LaAu2Ge [Cmcm] | DFT-PBE | calculated bandgap energy: 0.00 eV
Ag2SrSiS4 [I-42m] | hybrid DFT (HSE06) | calculated bandgap energy: 1.74 eV; vs experimental value: band gap = 2.08 eV (tetragonal)